HISS gives a neutral Al vacancy (12-fold site) in Ca2PdCuAl4 (space group Amm2) (32-atom cell) a density of states within about 0.4 eV of the Fermi level of 0.343 states/eV per atom.